Calculated properties

PBEsol+D4 run on KTlO2 in R-3m finished: calculated band gap = 1.01 eV
r2SCAN meta-GGA run on wurtzite BeS in P63mc, at 4.5 GPa finished: calculated band gap = 3.95 eV; vs expt.: BeS (F-43m) at ambient pressure: band gap 5.5 eV
PBEsol+DMFT run on CV2 in P-3m1 finished: calculated band gap = 0.00 eV; vs expt.: VC0.5 (alloy, orthorhombic, Pbcn): band gap 0 eV (a metal, no gap)
HSE06 hybrid DFT run on Li5PS in P4/mmm finished: calculated band gap = 2.12 eV
HISS+SOC run on TiNbCN in R-3m finished: calculated band gap = 0.00 eV
DFT (PBEsol) run on HgAlSeBr in Cm finished: calculated band gap = 1.89 eV
HSE06+D3(BJ) run on OsOCl2 in Immm finished: calculated band gap = 0.00 eV
r2SCAN meta-GGA run on GaAl2N2As in Cm finished: calculated band gap = 0.00 eV
HSE06 hybrid DFT run on MgCdPbZnSe4 in I-4, uniaxial [110] strain of +2% finished: calculated band gap = 1.88 eV
optB88-vdW run on Cu2AlBS4 in I-4, (001) in-plane biaxial strain of +1.6% finished: calculated band gap = 1.97 eV
r2SCANh run on LiYSe2 in I4_1/amd finished: calculated band gap = 2.55 eV
RS-DDH run on Tl2HSBr in P2_1/m, +2% uniaxial deformation along [100], cell otherwise fixed finished: calculated band gap = 2.75 eV